[HSE06 hybrid DFT] α-GaN, complex of Be incorporated on the Ga sublattice and P incorporated on the N sublattice (BeGa–PN), charge 0, spin 1/2, about Cs symmetry, nucleus: Ga with 4 N at 1.97 to 1.98 Å, 3.14 Å from the atom with the most spin (remark: the isotropic part lacks core polarization): principal ⁶⁹Ga hyperfine value (smallest in size) = -13.6 MHz, principal ⁶⁹Ga hyperfine value (middle in size) = -16.3 MHz, principal ⁶⁹Ga hyperfine value (largest in size) = -16.9 MHz